Computed values

| crystal | symmetry | method | remark | formation enthalpy [eV per atom] | experiment |
|---|---|---|---|---|---|
| KLaSnF₆ | P3 | hybrid DFT (HSE06) | - | -3.32 | - |
| Rh₂PdAl | I4/mmm | OFR2 | doubtful: it includes the strain energy of another functional's geometry | -0.42 | - |
| MgTl₂Se₄ | R3̄m | HSE06+D3(BJ) | - | -0.57 | - |
| Ba₄Pt | P2/m | hybrid DFT (HSE06) | - | -0.48 | - |
| AuAg | Fd3̄m | PET-OMAD-S (machine-learned potential) | - | -0.04 | Ag0.5Au0.5 (alloy, Fm-3m): formation enthalpy -0.95 kcal/mol (solid solution) |
| Zn₃In₃As₂PTe₃ | Cm | vdW-DF2 | - | -0.36 | - |
| BeMg3Te4 | P-43m | DFT (r2SCAN) | - | -0.87 | - |
| Sc₃CoAl₃Ga₂ | P6̄2m | MACE-MPA-0 (machine-learned potential) | - | -0.64 | - |
| MgGaAlSe₂Te₂ | C2 | vdW-DF | - | -0.81 | - |
| CaZnSi₂ | R3̄m | AM05 | - | -0.14 | - |
| Ta₂NbW₅ | Pmm2 | PET-OMAD-S (machine-learned potential) | - | 0.07 | - |
| Sn7Se2Te5 | C2/m | MACE-MPA-0 (machine-learned potential) | - | -0.34 | - |